* [Co(C6H5O3)(H2O)4]⁺ in aqueous solution, octahedral, quartet, ligand bound by 1 carbonyl O and 1 phenolic O; ligand, in any protonation state: maltolate: B3LYP-D4/C-PCM with no outer waters bond length from Co to the ligand's phenolic O 2.020 Å, bond length from Co to the ligand's carbonyl O 2.094 Å, r_min(Co–O_water) 2.137 Å, maximum Co–O distance to coordinated water 2.178 Å
* [Co(C6H5O)(H2O)5]⁺ in aqueous solution, octahedral, quartet, ligand bound by 1 phenolic O; ligand, in any protonation state: phenolate: B3LYP-D4/C-PCM with no outer waters bond length from Co to the ligand's phenolic O 1.963 Å, r_min(Co–O_water) 2.136 Å, maximum Co–O distance to coordinated water 2.178 Å